First-principles data

At the HSEsol level, In$_5$Al$_3$P$_4$Sb$_4$ [R3m] (ε$_{biax}$ = -0.8% in the (0001) plane) shows a volume per atom of 27.0 Å³ per atom. At the r²SCAN level, Nb$_7$C$_2$N$_5$ [Immm] (Immm-ordered, unlike-pair fraction 48%) shows a volume per atom of 10.9 Å³ per atom. According to rev-vdW-DF2, BiS$_2$ (bismuth disulfide) [C2/m] (+1.6% uniaxial strain parallel to [001]) has an average electron effective mass of 0.39 m0. At the HSE06 level, Nb$_2$Co$_4$Al$_3$ [P$\bar{3}$m1] shows a calculated bandgap of 0.00 eV. At the HISS level, C$_2$H$_2$Cl$_4$ [P2$_1$/c] shows a calculated bandgap of 7.78 eV. At the PBEsol level, MgSn [Pm$\bar{3}$m] shows a volume per atom of 23.5 Å³ per atom. At the SevenNet-0 (machine-learned potential) level, CrTiNbN$_3$ [P3m1] shows a Hill-averaged shear modulus G$_H$ of 49.61 GPa, an isotropic Young's modulus in the Voigt–Reuss–Hill (VRH) scheme of 135.2 GPa, a second-order elastic constant C$_{11}$ of 285.2 GPa, a second-order elastic constant C$_{12}$ of 212.6 GPa, a second-order elastic constant C$_{13}$ of 117.6 GPa and a second-order elastic constant C$_{33}$ of 158.2 GPa. According to RPA@r²SCAN, Nb6MoRu [Cmmm] has a total energy with respect to the I4/mmm-ordered phase of -0.567 meV/atom. According to r²SCAN+SOC, Zr2Ta3NbN2 [P4mm] (+1.6% biaxial strain in the (001) plane) has a volume per atom of 15.7 Å³ per atom. At the MACE-MPA-0 (machine-learned potential) level, CdMgTiSe$_4$ [I$\bar{4}$] shows a volume per atom of 29.0 Å³ per atom. According to PBEsol, Cd$_2$Bi$_2$O$_7$ [C2/m] has a calculated bandgap of 0.00 eV. According to vdW-DF3-opt1, BaSrTiSe$_4$ [P2$_1$/m] has an average electron effective mass of 1.31 m0.